DFT results

Compound; Case; Functional; Remark; Result
a-SiO₂ with a surface OH coverage of 4.1 per nm²; "reaction Mo(CO)6 → Mo(CO)5* + CO at a full inhibitor layer of pivalic acid (bound by tBuCOOH + OH* → C5H9O2* + H2O; 2.8 per nm²), less one molecule per cell,, cell footprint 1.45 nm²"; ωB97M-V//r²SCAN+rVV10; "not checked against measurements; one patch of a glass that a learned potential made; the slab has a lower form"; "transition-state energy relative to the separated reactants 0.59 eV; surface reaction barrier starting from the adsorbed state 1.31 eV; transition-state destabilization by the inhibitor (positive if raised), inhibited minus uninhibited surface at their respective best sites 0.37 eV; energy of the adsorbed products relative to the separated reactants 0.16 eV; reaction energy from the separated reactants to the separated products 0.43 eV"
non-crystalline Si₃N₄ with 4.3 surface NH₂ and 4.3 surface NH per square nanometer; "reaction N-H* + HfCl4 → N-HfCl3* + HCl at a full inhibitor layer of 2,2,6,6-tetramethyl-3,5-heptanedione (enol) (bound by Hthd + NH2* → C11H19O2* + NH3; 1.7 per nm²), cell footprint 1.16 nm²"; r²SCAN+rVV10; "not checked against measurements; a higher saddle may lie on the way; its edge-sharing tetrahedra may be unusually reactive; one patch of a glass that a learned potential made; the slab has a lower form"; "transition-state energy relative to the separated reactants 2.25 eV; surface reaction barrier starting from the adsorbed state 2.67 eV; transition-state destabilization by the inhibitor (positive if raised), inhibited minus uninhibited surface at their respective best sites 3.54 eV"
clean Ru(0001); "reaction [C4H7O]* + Hf(MeCp)2Me(OMe) → Me* + [C4H7O]Hf(MeCp)2(OMe)* (Hf(MeCp)2Me(OMe) = methoxo(methyl)bis(methylcyclopentadienyl)hafnium) at a full inhibitor layer of butanal (bound by butanal → C4H7O* + ½ H2; 3.8 per nm²), less one molecule per cell,, cell footprint 1.57 nm²"; r²SCAN+rVV10; "not checked against measurements; an unconfirmed saddle"; "transition-state energy relative to the separated reactants -0.32 eV; surface reaction barrier starting from the adsorbed state 0.87 eV"
clean TiN (100) facet; "reaction [C4H7O]* + RuCp2 → C5H5* + [C4H7O]Ru(C5H5)* (RuCp2 = bis(cyclopentadienyl)ruthenium) at a full inhibitor layer of butanal (bound by butanal → C4H7O* + ½ H2; 5.6 per nm²), less one molecule per cell,, cell footprint 1.78 nm²"; r²SCAN+rVV10; "not checked against measurements; from a constrained structure, not a true saddle; the constraint may raise the top"; "transition-state energy relative to the separated reactants 2.86 eV; surface reaction barrier starting from the adsorbed state 3.51 eV"
clean W(110); "reaction HfCp2Cl2 → C10H9Cl2Hf* + H* (by C-H scission; HfCp2Cl2 = dichlorobis(cyclopentadienyl)hafnium) at a full inhibitor layer of butanethiol (bound by BuSH → C4H9* + S* + ½ H2; 2.7 per nm²), cell footprint 1.48 nm²"; r²SCAN+rVV10; "not checked against measurements; the inhibitors move aside, over an unknown barrier"; "transition-state energy relative to the separated reactants 1.01 eV; surface reaction barrier starting from the adsorbed state 1.91 eV; transition-state destabilization by the inhibitor (positive if raised), inhibited minus uninhibited surface at their respective best sites 3.34 eV; energy of the adsorbed products relative to the separated reactants 0.22 eV"
a-Al₂O₃ with a surface OH coverage of 7.2 per nm²; "reaction [C4H10O3P]* + Ru(tmm)(CO)3 → [C4H10O3P]Ru(tmm)(CO)2* + CO (Ru(tmm)(CO)3 = tricarbonyl(trimethylenemethane)ruthenium) at a full inhibitor layer of butylphosphonic acid (bound by BuPO3H2 + OH* → PC4H10O3* + H2O; 5.4 per nm²), less one molecule per cell,, cell footprint 1.11 nm²"; optB88-vdW//r²SCAN+rVV10; "not checked against measurements; one patch of a glass that a learned potential made; the reference layer relaxed to a lower form; the slab has a lower form"; "transition-state energy relative to the separated reactants 0.81 eV; surface reaction barrier starting from the adsorbed state 1.62 eV; energy of the adsorbed products relative to the separated reactants 0.66 eV; reaction energy from the separated reactants to the separated products 1.02 eV"
hydrogenated amorphous silicon, with 10% H (modelled as H12Si108); reaction Si-Si + H2 → Si-H + H-Si of one molecule with one Si-Si bond, at one 2.36 Å bond picked as typical, with the attacked Si bonded to 4 Si, and the leaving Si to 4 Si at angles of 88°, 102° and 111° to the bond; PBE0-D3(BJ) on r²SCAN+rVV10 geometries; "barely checked against measurements; a learned potential made the glass; other bonds change too; some cells of the glass have a lower form; probably about 0.2 eV too low, to judge by coupled cluster on molecules"; relative TS energy ΔE_TS (w.r.t. the gas-phase reactant and guest-free glass) 1.91 eV
a-Ta₂O₅ with a surface OH coverage of 4.7 per nm²; "reaction [C4H9S]* + MoO2Cl2 → Cl* + [C4H9S]MoO2Cl at a full inhibitor layer of butanethiol (bound by BuSH + OH* → C4H9S* + H2O; 3.1 per nm²), less one molecule per cell,, cell footprint 1.27 nm²"; rev-vdW-DF2//r²SCAN+rVV10; "not checked against measurements; one patch of a glass that a learned potential made; the slab has a lower form"; "transition-state energy relative to the separated reactants -0.48 eV; surface reaction barrier starting from the adsorbed state 0.24 eV; energy of the adsorbed products relative to the separated reactants -0.93 eV; reaction energy from the separated reactants to the separated products -0.05 eV"
bare a-HfO₂; "reaction [C2H6N]* + MoO2Cl2 → Cl* + [C2H6N]MoO2Cl at a full inhibitor layer of (dimethylamino)trimethylsilane (bound by SiMe3(NMe2) → SiC3H9* + C2H6N*; 0.8 per nm²), cell footprint 1.19 nm²"; rev-vdW-DF2//r²SCAN+rVV10; "not checked against measurements; from a constrained structure, not a true saddle; one patch of a glass that a learned potential made"; "transition-state energy relative to the separated reactants -0.05 eV; surface reaction barrier starting from the adsorbed state 1.21 eV"
hydroxylated monoclinic ZrO2(-111), with 4.5 bridging OH per nm²; "reaction O-H* + Ru(tmm)(CO)3 → O-Ru(CO)3(tmm·H)* (Ru(tmm)(CO)3 = tricarbonyl(trimethylenemethane)ruthenium) at a full inhibitor layer of butanal (bound by butanal + H* → C4H9O*; 3.0 per nm²), less one molecule per cell,, 1.33 nm² cell"; r²SCAN+rVV10; "not checked against measurements; from a constrained structure, not a true saddle; the true top may be higher"; "transition-state energy relative to the separated reactants 0.16 eV; surface reaction barrier starting from the adsorbed state 1.14 eV; transition-state destabilization by the inhibitor (positive if raised), inhibited minus uninhibited surface at their respective best sites -0.06 eV"
clean Pt(111); "reaction [C2H5O]* + Ru(tmm)(CO)3 → [C2H5O]Ru(tmm)(CO)2* + CO (Ru(tmm)(CO)3 = tricarbonyl(trimethylenemethane)ruthenium) at a full inhibitor layer of ethanol (bound by EtOH → C2H5O* + ½ H2; 4.2 per nm²), cell footprint 1.67 nm²"; r²SCAN+rVV10; "not checked against measurements; an unconfirmed saddle; the reference layer relaxed to a lower form"; "transition-state energy relative to the separated reactants 1.17 eV; surface reaction barrier starting from the adsorbed state 1.69 eV"
a-SiCN:H with 39 at.% H (modeled as Si₃₆N₂₂C₂₈H₅₄); reaction Si-CH3 + HBr → Si-Br + CH4 of one molecule with one Si-CH3 bond, single typical site: bond length 1.86 Å, Si under attack with 2 N and 2 C neighbors, departing C with 3 H and 1 Si neighbors and angles to the bond of 110°, 111° and 112°; PBE0-D3(BJ) on r²SCAN+rVV10 geometries; "barely checked against measurements; the glass is a bond-switching model; probably about 0.2 eV too low, to judge by coupled cluster on molecules"; "relative TS energy ΔE_TS (w.r.t. the gas-phase reactant and guest-free glass) 1.06 eV; transition-state energy above the molecule's lowest state beside the bond 1.40 eV"
Cu2O(100) with 5.6 bridging OH per nm² (a model of copper's native oxide); "reaction [C4H9O3P]H* + Ru(EtCp)2 → [C4H9O3P]Ru(EtCp)* + EtCpH (Ru(EtCp)2 = bis(ethylcyclopentadienyl)ruthenium) at a full inhibitor layer of butylphosphonic acid (bound by BuPO3H2 + OH* → PC4H10O3* + H2O; 5.6 per nm²), 1.43 nm² cell"; HSE06-D3(BJ)//r²SCAN+rVV10; "not checked against measurements; a surface atom is drawn up, over an unknown barrier; from a constrained structure, not a true saddle"; transition-state energy relative to the separated reactants 8.21 eV
clean TiSi₂(001) with the C54 structure; "reaction MoCl5 → MoCl5* (between the inhibitors) at a full inhibitor layer of butylphosphonic acid (bound by BuPO3H2 → PC4H10O3* + H*; 3.8 per nm²), cell footprint 1.57 nm²"; r²SCAN+rVV10; "not checked against measurements; the slab has a lower form; the top may be a constrained point on the way into the layer"; transition-state energy relative to the separated reactants -1.54 eV
organosilicate glass (SiCOH) with one methyl group to three Si (modelled as Si30C10O55H30); reaction Si-O + H2O → Si-OH + H-O of one molecule with one Si-O bond, at one 1.64 Å bond picked for a low transition state, with the attacked Si bonded to 3 O and 1 C, and the leaving O to 2 Si at an angle of 124° to the bond; rev-vdW-DF2 on r²SCAN+rVV10 geometries; "barely checked against measurements; the glass is a bond-switching model; probably about 0.2 eV too low, to judge by coupled cluster on molecules"; "relative TS energy ΔE_TS (w.r.t. the gas-phase reactant and guest-free glass) 0.67 eV; transition-state energy above the molecule's lowest state beside the bond 1.13 eV"
Si(001)-2x1:Cl; reaction SiH2(g) + Cl* → SiH2Cl* (insertion in a surface bond) at a surface Ge atom next to Si, cell cross-section 2.36 nm² parallel to the surface; ωB97M-V//r²SCAN+rVV10; "not checked against measurements; a higher saddle may lie on the way; a lower path may exist; a structure isn't fully relaxed"; transition-state energy relative to the separated reactants -0.56 eV